compound & space group & functional & ħω_p (intraband, unscreened) [eV] & localized surface plasmon resonance quality factor −ε$_{1}$/ε$_{2}$ at 633 nm & fraction of incident sunlight absorbed by an opaque specimen [%] & luminous transmittance of a 10 nm thick film [%] & spectral width of the indefinite-permittivity range [eV] & interband ε$_{2}$ averaged over 800–2500 nm \\
\hline
CuAu$_{6}$Sb & P4/mmm, tetragonal & r2SCAN meta-GGA & 6.00 & 0.99 & 27 & 31 & 0.00 & 57 \\